| compound | symmetry | theory | calculated energy gap [eV] |
|---|---|---|---|
| NdCu₂GeP | #107 | HSEsol | 0.0 |